First-principles data

At the r²SCAN level, CsLuCdTe3 (space group Cmcm) shows a B0 of 20 GPa.

According to r²SCAN+rVV10, the point defect C_i in ordered Mg0.5Cd0.5Te (space group P-4m2) has an E_bind (single C interstitial) of -5.09 eV, a relaxation volume Ω_rel of an interstitial carbon atom of 13.6 Å³ and a Δμ_tot of the cell upon incorporation of a single C atom of 2 μ_B.

At the r²SCAN+rVV10 level, InGaAs2 (space group I-42d) shows a B0 of 67 GPa.

At the r²SCAN+rVV10 level, ordered CdTe0.5Se0.5 (space group I-42d) shows a mass density of 5.71 g cm⁻³, an E_compound − E_competing phases of 7 meV per atom and a crystal binding energy relative to isolated atoms of 2.57 eV per atom.

According to HSE06, Rb2HfSe3 (space group Cmcm) has a calculated min. direct gap of 2.29 eV and a calculated band gap including spin-orbit coupling of 2.26 eV.

According to r²SCAN+rVV10, Cu2MgSiS4 (space group I-42m) (remark: with most of the surface rearranged) has a contribution of {001} to the surface area of the equilibrium crystal shape (ECS) of 23 %.

At the r²SCAN+rVV10 level, CaAgBi (space group P6_3mc) shows a shear modulus of 28 GPa and a modulus of elasticity of 72 GPa.

At the r²SCAN+U level, Fe7Ga(PO4)8 (space group P1) shows a B0 of 8 GPa.

At the r²SCAN+rVV10 level, Cs4CaBr6 (space group R-3c) shows a formation energy of -2.15 eV per atom.

According to r²SCANh, Mg8Hg3GeS12 (space group P1) has a volume of 23.7 Å³ per atom.

According to HSE06, anhydrous carnotite (KUVO6) has a calculated VBM–CBM gap of 3.88 eV.

According to r²SCAN, PrAgAl (space group Imm2) has a mass density of 6.50 g cm⁻³, an E_compound − E_competing phases of -16 meV per atom and a DOS(EF) of 0.59 per eV per atom.

According to HSE06 (on a learned potential's structures, which DFT didn't relax again where its forces were small, with any size correction from that potential's own relaxations, and in HSE06's lattice), geikielite (MgTiO3) (space group R-3) (ion: Cu, by: interstitial, directions: 1) has a HSE06-calculated migration energy Em of Cu_i along the easiest route of 1.752 eV.

According to r²SCAN, α-Mg3Bi2 (01-11) (space group P-3m1) has a specific surface energy of 0.37 J/m^2.

According to r²SCAN+rVV10, CuHg8Cd3Te12 (space group P1) has a total magnetic moment per atom of 0.00 μ_B/atom.

At the r²SCAN level, Mg7Zn16BeS24 (010) (space group Pm) shows a specific surface energy of 0.49 J/m^2.